Calculations on Zr5AlSi2N (C2/c) with phonons alone in PBEsol, at 300 K yield an electron λ_mfp(300 K) of 3.0 nm.